YAg4In (space group Cmmm, no. 65) was studied in LDA, where its DOS near EF (about ±0.2 eV) equals 0.463 states/eV per atom.
Within HISS+SOC, PdNi2InSb (space group P3m1, no. 156) ((0001) plane strained biaxially by +2%) is found to have a DOS near EF (about ±0.2 eV) of 0.362 states/eV per atom, an energy relative to the unstrained structure of 11.85 meV per atom and a direction-averaged in-plane stress σip (positive for tension) of 5.587 GPa.
Within PBEsol, Fe3ZnGe2 (space group P6/mmm, no. 191) is found to have a DOS near EF (about ±0.2 eV) of 0.570 states/eV per atom, a spin polarization near EF of -34.41 %, a maximum spin magnetic moment on a single atom of 1.647 Bohr magnetons, a magnetocrystalline anisotropy energy (positive for an easy axis) of 0.088 meV per atom, a uniaxial magnetocrystalline anisotropy constant Ku (positive for easy axis) of 1.017 MJ/m³ and an orbital magnetic moment μL of the most magnetic species of 0.057 Bohr magnetons.
Experiment gives MnAl (τ, P4/mmm) an ordered moment of 1.94 μB (for Mn). Within PBEsol, manganese aluminum (space group Pm-3m, no. 221) is found to have a DOS near EF (about ±0.2 eV) of 1.053 states/eV per atom, a mean Fermi velocity ⟨vF⟩ of 2.647 10⁵ m/s, a spin polarization near EF of -83.28 % and a maximum spin magnetic moment on a single atom of 1.849 Bohr magnetons.
Mn2Fe3Rh2Ni3 (space group P4/mmm, no. 123) was studied in PBEsol, where its DOS near EF (about ±0.2 eV) equals 1.088 states/eV per atom, its spin polarization near EF equals 13.30 % and its maximum spin magnetic moment on a single atom equals 2.676 Bohr magnetons.
Nb3W (space group Immm, no. 71) (lattice parameters set to V3W values) was studied in PBEsol, where its DOS near EF (about ±0.2 eV) equals 0.669 states/eV per atom and its mean Fermi velocity ⟨vF⟩ equals 7.394 10⁵ m/s.
Within PBEsol, Nb7Pt (space group I4/mmm, no. 139) is found to have a DOS near EF (about ±0.2 eV) of 0.790 states/eV per atom.
LuRu2BP (space group Cmcm) was studied in HSE06, where its DOS near EF (about ±0.2 eV) equals 0.326 states/eV per atom.
Within HISS, CoPt7 (space group Fm-3m, no. 225) ((001) plane strained biaxially by +1%) (remark: doubtful) is found to have a DOS near EF (about ±0.2 eV) of 0.431 states/eV per atom, an energy relative to the unstrained structure of 2.996 meV per atom and a direction-averaged in-plane stress σip (positive for tension) of 3.103 GPa.
HfIrSn (space group F-43m, no. 216) was studied in r²SCAN, where its DOS near EF (about ±0.2 eV) equals 1.205 states/eV per atom, its mean Fermi velocity ⟨vF⟩ equals 2.843 10⁵ m/s and its E − E(P-62m) equals -46.00 meV per atom.
BaSrIrMg (space group R3m, no. 160) ((0001) plane strained biaxially by -1.2%) was studied in OFR2, where its DOS near EF (about ±0.2 eV) equals 0.775 states/eV per atom.
Ca3YPt4 (space group I4/mmm, no. 139) (+1.5% [001] uniaxial strain) was studied in r2SCAN+D3(BJ), where its DOS near EF (about ±0.2 eV) equals 0.301 states/eV per atom, its energy relative to the unstrained structure equals 1.391 meV per atom and its uniaxial stress (+ tensile, − compressive) equals 1.420 GPa.
Within LDA, ZrRh (space group Pm-3m) is found to have a DOS near EF (about ±0.2 eV) of 0.901 states/eV per atom and a mean Fermi velocity ⟨vF⟩ of 5.703 10⁵ m/s.
Pd3Cu2In2 (space group R-3m, no. 166) ((0001) plane strained biaxially by +1%) was studied in HLE17, where its DOS near EF (about ±0.2 eV) equals 0.327 states/eV per atom.
Within HSE06, ZnCd3Te4 (space group Pm-3m, no. 221) is found to have a DOS near EF (about ±0.2 eV) of 0.268 states/eV per atom, a polycrystalline shear modulus in the Voigt-Reuss-Hill approximation of 21.42 GPa, an E_VRH of 56.78 GPa, a C11 of 87.50 GPa, a C12 of 37.46 GPa and a C44 of 19.31 GPa.
BaMgAgGa (space group R3m, no. 160) (uniaxial ε_[0001] = +3.6%, ε⊥ = 0) was studied in N12, where its DOS near EF (about ±0.2 eV) equals 0.724 states/eV per atom, its mean Fermi velocity ⟨vF⟩ equals 3.628 10⁵ m/s and its uniaxial stress (+ tensile, − compressive) equals 1.615 GPa.
Pd4NiCoSn2 (space group Pmmm, no. 47) was studied in MS1, where its DOS near EF (about ±0.2 eV) equals 0.305 states/eV per atom, its spin polarization near EF equals -20.54 % and its maximum spin magnetic moment on a single atom equals 1.639 Bohr magnetons.
Within r²SCAN, Ta5Pb (space group Cmmm, no. 65) is found to have a DOS near EF (about ±0.2 eV) of 0.626 states/eV per atom.
HfNi2Al5 (space group I4/mmm, no. 139) (ε_biax = -4.5% in the (001) plane, all other strains zero) was studied in HSE12s, where its DOS near EF (about ±0.2 eV) equals 0.193 states/eV per atom.
AgAuNiSn (space group P3m1, no. 156) (at 10 GPa) was studied in r²SCAN, where its DOS near EF (about ±0.2 eV) equals 0.353 states/eV per atom.
Au4Ga3Sb (space group I4/mmm) was studied in PBEsol, where its DOS near EF (about ±0.2 eV) equals 0.403 states/eV per atom.
Within r2SCAN+SOC, RhRu5 (space group Cmmm, no. 65) is found to have a DOS near EF (about ±0.2 eV) of 1.011 states/eV per atom.
Within optB88-vdW, YFeIrSi2 (space group I-4m2, no. 119) ((001) plane strained biaxially by +2%) is found to have a DOS near EF (about ±0.2 eV) of 0.411 states/eV per atom.
Fe6InSb (space group P4/mmm, no. 123) ((001) plane strained biaxially by +2.4%) was studied in HSE06, where its DOS near EF (about ±0.2 eV) equals 0.428 states/eV per atom, its spin polarization near EF equals -47.61 % and its maximum spin magnetic moment on a single atom equals 3.183 Bohr magnetons.
AuPd2CuSn2 (space group P3m1, no. 156) (+0.5% [1-100] uniaxial strain) was studied in HSE12, where its DOS near EF (about ±0.2 eV) equals 0.229 states/eV per atom, its energy relative to the unstrained structure equals 0.064 meV per atom and its uniaxial stress (+ tensile, − compressive) equals -0.040 GPa.
PdAg3 (space group P63/mmc, no. 194) was studied in PBEsol, where its DOS near EF (about ±0.2 eV) equals 0.293 states/eV per atom.
Pt7Al (space group Fm-3m, no. 225) (at 2 GPa) was studied in r²SCAN (remark: doubtful), where its DOS near EF (about ±0.2 eV) equals 1.012 states/eV per atom.
vanadium hemicarbide (space group I4/mcm, no. 140) (lattice parameters set to V2B values) was studied in PBEsol, where its DOS near EF (about ±0.2 eV) equals 0.547 states/eV per atom.
Within optPBE-vdW, FeNiAg2 (space group P4mm, no. 99) (lattice parameters set to FeNiCu2 values) is found to have a DOS near EF (about ±0.2 eV) of 0.639 states/eV per atom, a mean Fermi velocity ⟨vF⟩ of 3.832 10⁵ m/s, a spin polarization near EF of -47.26 %, a maximum spin magnetic moment on a single atom of 2.394 Bohr magnetons, a magnetocrystalline anisotropy energy (positive for an easy axis) of -0.026 meV per atom and a uniaxial magnetocrystalline anisotropy constant Ku (positive for easy axis) of -0.352 MJ/m³.
Within r²SCAN, YNbGe (space group I4/mmm) is found to have a DOS near EF (about ±0.2 eV) of 1.008 states/eV per atom.
Within PBEsol, BaCdZn2 (space group R3m) is found to have a DOS near EF (about ±0.2 eV) of 0.739 states/eV per atom, a mean Fermi velocity ⟨vF⟩ of 4.139 10⁵ m/s, a polycrystalline shear modulus in the Voigt-Reuss-Hill approximation of 17.02 GPa, an E_VRH of 44.61 GPa, a C11 of 80.32 GPa and a C12 of 27.10 GPa.
Co2Pt4AuPd (space group P4mm, no. 99) was studied in HSE12, where its DOS near EF (about ±0.2 eV) equals 0.352 states/eV per atom, its spin polarization near EF equals -10.81 % and its maximum spin magnetic moment on a single atom equals 2.489 Bohr magnetons.